1. Ti2NbHfSi4 in Pmmm: PBEsol E_f -0.5 eV/atom
2. MoZr2N3 in I4/mmm: PBE density of states within about 0.4 eV of the Fermi energy 0.472 states/eV per atom, frequency of the highest optical mode at Γ in the computed cell 596.2 cm⁻¹
3. Ge5C3 in P3m1: GFN1-xTB (tight binding) (remark: without LO-TO splitting) maximum zone-center phonon frequency (no LO-TO splitting) 673 cm⁻¹
4. beta-trimagnesium diarsenide: PBEsol C13 29.81 GPa, C33 94.31 GPa, C44 27.23 GPa, VRH Poisson's ratio 0.301, longitudinal wave velocity of the polycrystalline aggregate 5.097 km s⁻¹, polycrystalline transverse sound velocity 2.718 km s⁻¹